First-principles data

## Ti3V2WRh3Ga3 in Imm2
GGA-PBEsol results
excess enthalpy over a mechanical mixture of F-43m TiVRhGa and F-43m TiWRhGa: 5.498 meV/atom
VRH Poisson's ratio: 0.311
aggregate compressional wave velocity V_P: 5.668 km/s
shear sound speed (polycrystalline): 2.967 km/s
Debye temperature Θ_D from the average sound velocity: 407.1 K